Calculated properties

[ωB97X-D3(BJ)] transition state of the gas-phase protolysis Ru(acac)3 + HI → Ru(acac)2I + Hacac, doublet path; Hacac: acetylacetone (enol), acac: acetylacetonate: length of the developing hydrogen–oxygen bond = 1.01 Å, MBO(H···O) for the bond being formed = 0.79